With RPBE, we obtain for Cl diffusion along the Σ19 (331)[1-10] symmetric tilt grain boundary in fcc Cu (remark: the same calculation in r2SCAN missed its lab check) a migration barrier of the pair of substitutional Cl and a vacancy on Cu sites (along [1-10]) of 0.70 eV, a migration barrier of the pair of substitutional Cl and a vacancy on Cu sites (along [11-6]) of 0.84 eV, a migration barrier of the Cl interstitial or interstitialcy (along [1-10]) of 0.25 eV and a migration barrier of the Cl interstitial or interstitialcy (along [11-6]) of 0.82 eV.